Computed values

GGA-PBEsol predicts that Au$_2$In$_3$Sb in R3m, #160 has a DOS near E$_F$ (about ±0.2 eV) of 0.373 states/eV per atom.